Computed values

crystal & system & functional & remark & result \\
\hline
wurtzite gallium nitride & S-vacancy pair ($\mathrm{S_{N}}$–$\mathrm{v_{Ga}}$), charge -1, spin 1/2, about C1 symmetry, nucleus: Ga with 4 N at 1.93 to 1.96 Å, 1.93 Å from the atom with the most spin & HSE06 hybrid DFT & - & nuclear quadrupole coupling constant (NQCC) of gallium-69 14.3 MHz; quadrupole asymmetry parameter 0.21; ∫(ρ↑ − ρ↓) dV over the atom's Voronoi cell -0.004 electrons; s-projected spin magnetization within the atom's PAW sphere -0.006 electrons; PAW-sphere p spin population of the atom -0.011 electrons; d-orbital spin population in the atom's PAW sphere 0.009 electrons \\
amorphous In-Ga mixed oxide with a molar In-to-Ga ratio of 2:1 & O atom (bonded to 3 In and 1 Ga; 3.16 Å from the defect) at an O vacancy (charge +2; the missing O was bonded to 2 In and 2 Ga; nearest metals In at 1.8 Å, Ga at 2.1 Å, In at 2.2 Å, Ga at 2.6 Å and Ga at 3.4 Å) & r2SCAN meta-GGA & not checked against measurements; a learned potential made the glass; includes a lasting rearrangement of the glass; without the cell's charged background, about 0.2 eV higher per unit of positive charge; with the core hole its sign may differ & initial-state chemical shift of the O 1s binding energy from its mean in the defect-free film 0.04 eV; O 1s BE shift (initial state only, same atom, defective minus pristine) -0.14 eV \\
polar orthorhombic (Pca21) HfO$_2$ with C on 1.56% of the anion sites and compensating vacancies on 1.56% of the O sites & mechanically free Hf$_{32}$CO$_{62}$ cell, single-domain switching by way of Pbcm, oxygen traversing the cation layers & DFT (PBEsol) & not checked against measurements & ferroelectric switching barrier 188.3 meV per formula unit; energy offset of the reversed-polarization state from the starting state, without dopant migration 0.2 meV per formula unit; ferroelectric polarization P$_s$ along c, half of the total reversal 2P_s 73.8 μC/cm2 \\
gas-phase ion-pair formation e⁻ + Pd(OH)(Me-amd) → Pd(OH)⁻ + Me-amd⁺ (rearranged) + e⁻ & Me-amd: N,N'-dimethylacetamidinato & B2GP-PLYP-D3(BJ)//ωB97X-D3(BJ) & not checked against measurements & E$_{th}$ (thermochemical, 0 K) 9.57 eV \\
AlN(0001) with 3/4 ML of F (1 ML = one per top-layer Al atom) & surface Al atom (bonded to F and 3 N; 1.7 Å below the adsorbate-free surface's top heavy atom; one of 5 alike) beside intact adsorbed SiH2Cl2, areal coverage of 1.00 per square nanometer & r2SCAN+rVV10 & the slab has an unscreened polarization field; at best metastable, as a reacted form is lower; a bond of the surface opens & bond length d(Al-F) 1.65 Å; shortest Al-N bond distance 1.89 Å; longest Al–N bond length 1.91 Å \\
an intermediate of the gas-phase ligand exchange ScBr3 + In(CH3)3 → Sc(CH3)Br2 + In(CH3)2Br & singlet, with both the old and the new bonds & ωB97X-D3(BJ) & - & S − S(separated reactants) at 298 K and 1 bar -183.4 J/(mol K); Hirshfeld charge of the first reactant fragment -0.15 e \\
rhombohedral perovskite lanthanum aluminate & H-H pair ($\mathrm{H_{i}}$–$\mathrm{H_{i}}$), charge 0, Ci symmetry, local vibrational mode: the 5th highest of 5, mainly a rattling of the whole H2 molecule & r2SCAN meta-GGA & - & ω$_{harm}$ 826 cm^-1 \\
non-crystalline Ga$_2$O$_3$ & Ga atom (neighbours O at 1.81, 1.89, 1.89 and 1.89 Å; nearest metal Ga at 2.96 Å), sample 6, generated by quenching, no defect introduced & HSE06 ΔSCF on r2SCAN geometries & not checked against measurements; a learned potential made the glass & Ga 2p core-level binding energy shift relative to the Ga average in the defect-free film -0.07 eV \\
O2 adsorbed on Rh(211) precovered with 5.6 Cl per nm² & 1.07 nm² cell & rev-vdW-DF2 & an adsorbed state may be short-lived & net charge of the adsorbed species by Bader analysis -0.69 e; ΔΦ$_{ads}$ 0.18 eV; highest adsorbate normal-mode frequency (harmonic approximation) 778 cm^-1 \\
Al_In defect near the interface between amorphous Al$_2$O$_3$ and the amorphous In$_3$GaZn$_2$O$_8$ beneath it & at a depth of 2.3 Å in amorphous In$_3$GaZn$_2$O$_8$ from interface 1, 5-fold coordinated by O & r2SCAN meta-GGA & one site in one model; a metastable level in HSE06; the glass itself may hold the carrier; the same calculation in HSE06 missed its lab check & (+1/0) charge transition level above the a-In$_3$GaZn$_2$O$_8$ VBM 0.14 eV \\
cleavage of the Si–O bond in the Ga silicate model cluster SiF$_3$-OGa(OH)$_2$(H$_2$O) by aqueous HF in the presence of H$_3$O⁺ & 3 additional explicit water molecules, 1 M preassociated etchant, associative pathway & ωB97M-V/SMD//B3LYP-D4 & this method missed its lab check; includes the metal's uptake of water; the metal may hold too few waters; forms with a further bridge, which can be much lower, were left out & free energy of adduct intermediate IM3 with respect to the isolated reactants at 25 °C -74.5 kJ/mol; fourth transition-state free energy with respect to infinitely separated reactants (silicon–oxygen bond cleavage, 25 °C) -35.0 kJ/mol; ΔG of the product complex vs. separated reactants (25 °C) -52.9 kJ/mol \\
O vacancy with added N near the interface of HfO$_2$/SiO$_2$ on Si(001) & 0.1 Å into amorphous SiO$_2$ from interface 1, the upper Si(001) face against SiO$_2$ & r2SCAN meta-GGA & one site in one model; not checked against measurements & energy of the passivation reaction with respect to free N$_2$ molecules, for a Fermi level at the center of the Si bandgap (negative values exothermic) -0.67 eV; passivation energy with NH$_3$, releasing 3/2 H$_2$ (negative if exothermic, Fermi level at Si midgap) 0.32 eV \\
a 5-atom Re cluster on bare ZrN(100) & lowest form found, unreacted with the surface & r2SCAN+rVV10 & this method missed its lab check & binding energy per atom relative to isolated adatoms (positive = bound) 1.73 eV; energy to remove one atom from the cluster as an isolated adatom 2.66 eV; per-atom energy with the bulk metal as zero 2.02 eV; mean adsorption energy per atom relative to free atoms (positive = exothermic) 5.94 eV; fragmentation energy into adsorbed clusters of 3 and 2 atoms 4.02 eV \\
rutile-phase GeO$_2$ (space group P42/mnm) with 2.08% of the O atoms replaced by H (1.5×10²¹ cm⁻³) & regularly spaced neutral dopants, constrained to the pristine r2SCAN cell, no SO coupling & TASK on r2SCAN geometries & the same calculation in HSE06 missed its lab check; the band is ill-defined, so it's taken as rigid; the Fermi level is uncertain; dopant states pin the Fermi level, so the carrier count is an estimate & Fermi level position above the VBM 4.332 eV; blue shift of the absorption edge 1.072 eV \\
adsorbate-free TiN(100) & reaction SiH2Cl2 → SiH2Cl* + Cl* (dissociative adsorption), surface cell area 1.16 nm² & r2SCAN+rVV10 & its electronic state is in doubt & Bader charge of the reacting Ti atom at the transition state 1.86 e; Bader charge of the reacting N atom at the transition state -2.17 e; Bader charge of the reacting Si atom at the transition state 2.91 e; Bader charge of the reacting Cl atom at the transition state -0.75 e \\
reaction of surface-bound NH$_3$ with one bromine adatom to yield NH$_2$ and HBr, both adsorbed, on the Si-terminated (210) face of HfSi (b axis shortest, a axis longest) & - & r2SCAN+rVV10//rev-vdW-DF2 & not checked against measurements & energy of reaction with all species adsorbed separately 1.83 eV \\